Simulation summary

hcp Ir in P63/mmc, -1% biaxial strain in the (0001) plane by LAK (remark: doubtful) => mean Fermi velocity 5.524 10⁵ m/s
ordered In$_{0.5}$Al$_{0.5}$P in P$\bar{4}$m2, uniaxially strained by -1% along [110] by GW (G0W0 from PBE) => theoretical band gap 2.17 eV; vs measured: In0.5Al0.5P (alloy, F-43m): smallest direct gap 2.61 eV (film, 6e+17 carriers per cm³, p-type cladding layer in laser structure, photoreflectance)
TaNb2VC2 in Cm by MACE-MPA-0 (machine-learned potential) => energy of formation -0.52 eV/atom
TiLaKO$_4$ in P4/nmm, under 2.5 GPa by PBEsol => change in volume -2.276 %
RbCl (rubidium chloride) in Fm$\bar{3}$m, same cell size and shape as KCl by HSE06@PBE => theoretical band gap 6.82 eV; vs measured: unstrained RbCl (Fm-3m): band gap 8.29 eV
SnCd$_4$S$_3$Te$_2$ in I4mm by SevenNet-l3i5 (machine-learned potential) (remark: doubtful: it relaxed to a cell whose proportions differ from the given one's by over 8%) => energy of formation -0.40 eV/atom
InGaAs2 in P3m1 by r2SCAN => energy of formation -0.38 eV/atom
InGa$_2$C$_2$ in I4/mmm by PBEsol (remark: without LO-TO splitting) => top optical phonon 451 cm-1
WNbS$_2$Te$_2$, free-standing 2D crystal, under an in-plane biaxial strain of +1% by r2SCAN (remark: doubtful) => work function 4.96 eV
Ti5Ge3 in P63/mcm, +2% biaxial strain in the (0001) plane, other dimensions held by MACE-MPA-0 (machine-learned potential) => energy relative to the unstrained cell 13.43 meV/atom, mean in-plane stress, positive in tension 6.398 GPa
Co8Si3Ge in Pm, spins alternating (010) planes by r2SCAN => density of states within about 0.4 eV of the Fermi level 0.735 states/eV per atom, spin polarisation near the Fermi level -0.78 %, largest spin moment on one atom 1.194 μB
CdMgHF$_3$ in Cmcm by PBEsol => mean electron mass 1.03 m_e
ZnPbSeTe in R3m by MACE-MPA-0 (machine-learned potential) => elastic constant C11 17.73 GPa, elastic constant C12 42.59 GPa, elastic constant C13 -2.80 GPa, elastic constant C33 12.51 GPa, elastic constant C44 -21.90 GPa
Sc2GaAlO6 in P-6m2, -3% biaxial strain in the (0001) plane, other dimensions held by PBEsol => hole mass (harmonic mean over directions) 1.134 m_e
GaCo$_4$Ge$_3$ in R3, -2% equibiaxial strain in (11$\bar{2}$0) by CHGNet 0.3.0 (machine-learned potential) => energy relative to the unstrained cell 4.840 meV/atom, mean in-plane stress, positive in tension -3.126 GPa
ordered Hg$_{0.5}$Zn$_{0.5}$Te in P$\bar{4}$m2, uniaxially strained by -1.5% along [110] by PET-OMat-S+D3(BJ) (machine-learned potential) => lowest optical phonon at the zone centre (negative if imaginary) 27.05 cm⁻¹